## Ta3Ir5 [#65], neutral Ta vacancy (V_Ta) (next to 8 Ir and 4 Ta), simulation box of 32 atoms
DFT-r2SCAN results
density of states within about 0.4 eV of the Fermi level: 0.600 states/eV per atom

## IrNi14Ga [#38]
vdW-DF2 results
density of states within about 0.4 eV of the Fermi level: 1.533 states/eV per atom
spin polarisation near the Fermi level: -39.25 %
largest spin moment on one atom: 0.593 μB

## La2Pt4PdGa3 [#21], substitutional Ge impurity at the Ga site (Ge_Ga) (8-fold site), site fraction 1/9
DFT-HSE06 results
remark: doubtful: the cells may differ in a second way, such as a distortion that only some of them made, so their differences needn't come from the stated change
density of states within about 0.4 eV of the Fermi level: 0.365 states/eV per atom

## BaRhPt2Ga4 [R-3m], neutral Ga vacancy (13-fold site), 32-atom cell, from the pure elements
DFT-r2SCAN results
formation energy: 1.32 eV

## Ca5Sn3H [Fmmm], Sr substituting for Ca (4-fold site), 1 in 20
PET-OMat-S (machine-learned potential) results
substitution energy: 0.23 eV

## Ru3Ga [#194]
DFT-HSE06 results
highest zone-centre vibration of the computed cell: 256.6 cm⁻¹

## BaRu2O6(010) surface [#55], slab thickness = 10.1 Å
DFT-PBEsol results
density of states within about 0.2 eV of the Fermi level: 0.737 states/eV per atom

## Ga2Al2PSb3 [#8]
PET-MAD-S 1.6 (machine-learned potential) results
elastic Debye temperature: 293.7 K

## HfSi2(0001) surface [#180], slab thickness = 11.3 Å
DFT-HSE06 results
work function: 3.49 eV
measured: HfSi2 (Cmcm): work function 4.51 eV (298 K)

## Sr2Ag, film, in (101) orientation,, around 10 Å in thickness
DFT-PBEsol results
work function: 2.63 eV

## Fr2MgF4(100) surface [#139], slab thickness = 8.4 Å
HISS results
remark: doubtful: it includes the strain energy of another functional's geometry
surface energy: 0.28 J/m²

## Hf2Zr2VN5 [#166], substitutional B impurity at the N site (B_N) (next to 3 Hf and 3 Zr), site fraction 1/20
DFT-HSE06 results
net spin moment of the cell: 10.43 μB
largest spin moment on one atom: 2.172 μB